DFT-PBEsol gives a single Al adatom on bare WC(0001), ending in W (unreacted with the surface) (remark: the same calculation in r2SCAN+rVV10 missed its lab check) a −E_ads, relative to the free atom (positive for stable adsorption) of 3.44 eV. PBEsol + Boltzmann transport with a constant mean free path predicts that cubic Li-Ag-Sn compound Li2AgSn [No. 216] (crystal structure from r2SCAN) (remark: the same calculation in r2SCAN missed its lab check) has an effective carrier density derived from the magnitude of the averaged Hall coefficient at 295 K of 2.64 ×10²² cm⁻³ and a Hall-effect mobility at 295 K per nm of carrier mean free path of 1.95 cm²/Vs. ωB97M-V/C-PCM//B3LYP-D4 predicts that the aqueous reaction between the OH⁻ anion and Si(OH)3-CH2SiH3 (a cluster analogue of SiC or SiCO) that breaks the Si–C linkage (1 further explicit water, etchant at 1 mol/L, associative path) (remark: this method missed its lab check; with so few waters the separated reactants lie too high, so the etchant seems too reactive) has an effective activation Gibbs energy at 25 °C (maximum rise above the lowest preceding minimum, reactants included) of 78.8 kJ mol⁻¹ and a log10 of the Eyring rate constant per bond (s⁻¹) at 25 °C and 1 M etchant of -1.0. DFT-HSE06 gives a phosphorus atom occupying an oxygen lattice site (P_O) in monoclinic indium gallium zinc oxide (InGaZnO4) [No. 10] (with an ordered cation distribution, O site with local environment 2 Ga + 2 Zn, mean neighbour distance 2.03 Å, net spin moment 1 μB when the charge is 0 and 0 μB when it is -1, in a metastable geometry when it is -1) (remark: one charge is never the lowest (negative U); such values missed their lab check) an emission FWHM at 0 K for hole capture in charge state -1 of 0.40 eV. DFT-r2SCAN gives a fluorine atom occupying an oxygen lattice site complexed with a hafnium vacancy (F_O–V_Hf) in zircon-type HfO4Si (Cs-symmetric defect, net charge -3) a F-Si bond distance at the defect site of 1.617 Å and a net spin magnetic moment of 0 μB. r²SCAN + defect scattering theory gives zirconium on a lattice site (Zr_Rh) in cubic Rh [No. 225] a specific residual resistivity (dilute limit) of 2.69 μΩ cm per at.%. PBE0-D3(BJ)//ωB97X-D3(BJ) predicts that the gas-phase ion-pair formation e⁻ + AlCl3(NHMe2) → AlCl2(NHMe2)⁺ + Cl⁻ + e⁻ (remark: not checked against measurements) has a thermochemical reaction threshold ΔE(0 K) of 7.68 eV. r²SCAN with HSE06 band edges predicts that the molybdenum interstitial (Mo_i) in zincblende BP [No. 216] (remark: a lower state may be missing; less sure for a partly filled d or f shell; a charge may not be stable; an unsure finite-size correction) has a (+2/+1) charge transition level above the VBM of 0.22 eV and a (+2/+1) charge transition level below the CBM of 1.74 eV. r²SCAN+rVV10 predicts that SiMe3(NEt2) adsorbed on Co(0001), with a full layer of H in fcc hollows (molecular adsorption, coverage 1.19 nm⁻²) (remark: not checked against measurements) has a binding energy to the surface (negative if bound) of -0.68 eV. r²SCAN+rVV10//rev-vdW-DF2 predicts that an adlayer of OH on Si-terminated HfSi(210) (axes b < c < a) (1.07 nm² cell) (remark: not checked against measurements; lies above a mixture of thinner and denser layers in rev-vdW-DF2) has an average formation energy per adsorbate at a coverage of 5.6 nm⁻², relative to gas-phase H2O and H2 of -1.18 eV and an average formation energy per adsorbate at a coverage of 11.2 nm⁻², relative to gas-phase H2O and H2 of -1.00 eV. r²SCAN on r²SCAN+rVV10 geometries gives a surface W atom (bonded to 2 O and 10 W; 1.1 Å below the surface's top heavy atom; one of 8 alike) of W(110)-(2×1) with 0.5 ML of O in threefold hollow sites a W Bader charge (ground state) of 0.63 e and a final-state Bader charge of W, including the core-hole charge of 0.09 e. RPBE gives a 5-atom Pd cluster on bare tetragonal W2N(001), of the β-Mo2N type (lowest form found, unreacted with the surface) (remark: the same calculation in r2SCAN+rVV10 missed its lab check; the surface is metastable, as it has a lower form) an average adatom–adatom binding energy per atom of the cluster, isolated-adatom reference (positive = attractive) of -0.09 eV and a cluster binding energy per atom with respect to atoms in vacuum (> 0 if bound) of 3.61 eV. HSE06 on r²SCAN geometries predicts that an extra Mo atom in amorphous TiO2 (charge +3, mean over cells) (remark: not checked against measurements; a learned potential made the glass; a lower path may be missing; charge or spin leaves the guest in some cells; an electronic state is unsure) has an energy barrier to migrate 10 Å from the most stable site of 3.30 eV. HSE06 on r²SCAN+rVV10 geometries predicts that antipolar orthorhombic (Pbca) HfO2 with Sc on 6.25% of the cation sites and Ta on 6.25% of the cation sites (stress-free, one quasi-random Hf28Sc2Ta2O64 cell) (remark: not checked against measurements) has a calculated E_gap (counting any defect levels) of 5.40 eV. PBEsol + Boltzmann transport with a constant relaxation time gives Y2Pd2In [P4/mbm] (r2SCAN structure) (remark: the same calculation in r2SCAN missed its lab check on Hall coefficients for a constant mean free path; a component's sign depends on the scattering that is assumed) an ordinary Hall coefficient for B ∥ a and ω_cτ ≪ 1 at 295 K (R_H < 0 for electrons) of -0.313 ×10⁻¹⁰ m³/C, a low-field ordinary Hall coeff. (295 K, B ∥ c, n-type negative) of -3.06 ×10⁻¹⁰ m³/C and a directional mean of the ordinary Hall coefficient for ω_cτ ≪ 1 at 295 K (R_H < 0 for electrons) of -1.23 ×10⁻¹⁰ m³/C. r²SCAN-D4//ωB97X-D3(BJ) predicts that the gas-phase ion-pair formation e⁻ + Ta(O)H(OiPr)2 → Ta(O)H(OiPr)⁻ + OiPr⁺ (rearranged) + e⁻ (remark: not checked against measurements) has a thermochemical reaction threshold ΔE(0 K) of 10.01 eV. binary-encounter-Bethe (BEB) theory on Hartree-Fock orbitals with an ωB97M-V threshold predicts that gaseous InCl2(OMe) (name: dichloro(methoxo)indium) (remark: not checked against measurements) has a total electron-impact ionization cross section at 12 eV of 0.301 Å², a total electron-impact ionization cross section at 15 eV of 1.66 Å², a total electron-impact ionization cross section at 20 eV of 4.76 Å², a total electron-impact ionization cross section at 30 eV of 9.04 Å², a total electron-impact ionization cross section at 50 eV of 12.9 Å² and a total electron-impact ionization cross section at 70 eV of 13.9 Å². ωB97X-D3(BJ) predicts that gaseous SnF4(NHMe2)⁻ (doublet, anion of: (dimethylamine)tetrafluorotin) has a Hirshfeld spin population on the dimethylamine ligand of 0.01. DD-PBE0 gives nitrogen incorporated in place of oxygen in an amorphous oxide of In, Ga and Zn in the atomic ratio 3:1:1 (first coordination shell of the O site before defect formation: Ga 1.86 Å, Zn 2.06 Å, In 2.34 Å, In 2.48 Å) (remark: a learned potential made the glass; not checked against measurements, and a related check on crystals missed; one site in one model) a (+1/-1) charge transition level below the CBM of 0.64 eV and a (+1/-1) charge transition level above the VBM of 2.44 eV. B3LYP-D4/C-PCM predicts that the first transition state in the aqueous cleavage of the Si-N bond of Si(OH)3-NH2 (a cluster model of silicon nitride) by water (3 further explicit waters, in pure water, associative path; at this point: Si-O forms and 2 H transfers) has a Si-N bond distance (bond to the leaving group) of 1.908 Å, a magnitude of the imaginary wavenumber of 825 cm-1, a forming Si–O bond distance of 2.165 Å and a forming bond–leaving group bond angle of 174 °. DFT-r2SCAN gives an O atom (bonded to 4 In; 3.29 Å from the defect) at an O vacancy holding two H (charge 0; as two H on metals; the missing O was bonded to 4 In; nearest metals In at 2.0 Å, In at 2.1 Å, In at 2.9 Å, In at 3.2 Å and In at 3.6 Å) in a-In2O3 (remark: not checked against measurements; a learned potential made the glass; the structure isn't a minimum in HSE06; with the core hole its sign may differ) an initial-state oxygen 1s core-electron binding energy minus its mean value in the film without defects of 0.20 eV and an initial-state O 1s core-level binding energy shift relative to the same atom in the defect-free structure of 0.01 eV. harmonic transition-state theory on rev-vdW-DF2 gives the reaction CoCp(CO)2* + H* → Co(CO)2* + CpH* on Co/Si-terminated CoSi2(110) (remark: this method missed its lab check on barriers; the saddle is only one stage's, and another may be higher; DFT didn't follow the whole path) a log10 of the forward rate constant in s⁻¹ at 200 °C, per site at unit coverages of 5.6, a log10 of the forward rate constant in s⁻¹ at 300 °C, per site at unit coverages of 7.0, a log10 of the forward rate constant in s⁻¹ at 400 °C, per site at unit coverages of 8.0 and a common logarithm of the rate constant of the back reaction in s⁻¹ per site, at 300 °C and unit coverages of 1.0. PBE0-D3(BJ)//ωB97X-D3(BJ) predicts that the gas-phase dissociative ionization e⁻ + SnMeBr → SnMe + Br⁺ + 2 e⁻ (remark: not checked against measurements) has a thermochemical reaction threshold ΔE(0 K) of 15.22 eV. PBE0-D3(BJ)//ωB97X-D3(BJ) predicts that the dissociation of gaseous AlH(CF3) into AlH and CF3 (remark: not checked against measurements) has a 0 K bond dissociation energy of 1.89 eV. RPBE//r²SCAN+rVV10 gives the reaction Hf* + F* + HCl(g) → HfCl* + HF(g) at a top Hf atom (originally bonded to 6 F) on HfF4 (100) surface (A = 1.52 nm² per surface cell) (remark: not checked against measurements) a reaction energy of the ligand uptake step of 0.35 eV. transition-state theory on optB88-vdW//r²SCAN+rVV10 gives the reaction Hf(MeCp)2Me(OMe) → Hf(MeCp)2(OMe)* + Me* (Hf(MeCp)2Me(OMe) = methoxo(methyl)bis(methylcyclopentadienyl)hafnium) on hydroxylated m-ZrO2(-111) slab carrying 4.5 bridging OH per nm² (1.33 nm² slab cell, gas phase at 10 Pa) (remark: r2SCAN+rVV10 missed its lab check on sticking probabilities; includes a rearrangement of the surface; with estimated vibrations) a log10 of the first-order rate constant for reaction of the adsorbed species, in s⁻¹, at 250 °C of 4.1. LC-ωPBE-D3(BJ)/SMD//B3LYP-D4 gives the aqueous cleavage of the Ge-O bond of Ge(OH)3-OSiH3 (a cluster model of SiGe's oxide) by HO2⁻ (keeping its O-O bond) (with 3 extra explicit water molecules and 1 M etchant, via an associative route) (remark: this method missed its lab check) a free energy of the pre-reaction complex with respect to the isolated reactants at 25 °C of -2.2 kJ mol⁻¹, a ΔG_TS1 relative to the sum of the isolated reactants (Ge–O bond making, T = 25 °C) of 21.9 kJ mol⁻¹, a Gibbs energy of the addition intermediate at 25 °C measured from the isolated reactants of -14.3 kJ mol⁻¹, a G_rel(TS2) at 25 °C (Ge–O bond rupture, isolated reactants = 0) of 28.9 kJ mol⁻¹ and a Gibbs energy ΔG of the post-reactive complex relative to the reactants at infinite separation (25 °C) of 4.4 kJ mol⁻¹. rev-vdW-DF2 predicts that the reaction Al(CH3CH(CH2)CH3)(EtCp)* → Al(CH3CH(CH2)CH3)* + (EtCp)* on Al/Ni-terminated NiAl(110) (remark: this method puts whole depositions too far uphill) has a ΔE of reaction with adsorbates at infinite separation of -0.02 eV. DFT-HSE06 gives one added water molecule (whole or as two hydroxyls) in amorphous In-Zn oxide (In:Zn = 1:5) (at a site beside a void where it rests at charge 0 as two hydroxyls, with O bonded to Zn at 1.94 Å, Zn at 2.08 Å, Zn at 2.12 Å, and O bonded to Zn at 1.95 Å, Zn at 1.99 Å, Zn at 2.44 Å, Fermi level at the conduction band minimum, against water vapour) (remark: a learned potential made the glass; not checked against measurements, and a related check on crystals missed; without dispersion; one site in one model; includes a lasting rearrangement of the glass) an E_form, charge state 0 of -1.14 eV. r²SCAN on HSE06 geometries predicts that Ga on Si's site next to a vacancy of Si in diamond cubic Si [Fd-3m] (charge 0, spin 1/2, about Cs symmetry, nucleus: Si with 4 Si at 2.35 to 2.36 Å, 3.83 Å from the atom with the most spin, mean of 2 alike) has a Voronoi atomic spin population ρ of 0.036 electrons. ωB97M-V//ωB97X-D3(BJ) predicts that the gas-phase reaction Hf(N(CH3)2)3Cp + cyclo[OSiH2OSiH2] → Hf(OSiH2OSiH2N(CH3)2)(N(CH3)2)2Cp (second reactant: a molecular model of a siloxane ring of two Si; surface modeled: silica) (remark: not checked against measurements) has a 298 K enthalpy of the transition structure for elementary step 2 of 2 on the singlet PES relative to infinitely separated reactants of -119.5 kJ mol⁻¹. B2GP-PLYP-D3(BJ)//ωB97X-D3(BJ) gives dissociative electron capture by FeS yielding Fe⁻ + S in the gas phase (remark: not checked against measurements) a thermochemical reaction threshold ΔE(0 K) of 2.78 eV.